| Crystal | Space group | Theory | Remark | E_form [eV per atom] |
|---|---|---|---|---|
| Ta4WS8 | P-3m1 | MACE-MPA-0 (machine-learned potential) | doubtful: it includes the strain energy of another functional's geometry | -0.86 |
| Ba2Zn3As2O2 | I4/mmm | r²SCAN | - | -1.47 |
| ReTaSe4 | No. 10 | rSCAN | doubtful: it includes the strain energy of another functional's geometry | -0.52 |
| ordered MgCdSi0.5Ge0.5O4 | No. 44 | PBEsol | - | -2.07 |